crystal	space group	system	theory	density of states N(E) averaged over approximately EF ± 0.4 eV [states/eV per atom]
intermetallic SrMgAgZn	R3m	-	DFT (PBEsol)	0.548
platinum copper arsenide Pt6Cu5As	Immm	neutral platinum-on-copper antisite (site 1 of 3), 36-atom supercell	r²SCAN+SOC	0.474
Sn3Ge7Si2	Cm	neutral missing tin atom (site 2 of 3), 36-atom supercell	MS0	0.183
intermetallic HfNi2Cu	I4/mmm	scandium on the hafnium site, 1 in every 8 substituted	DFT (r2SCAN)	0.398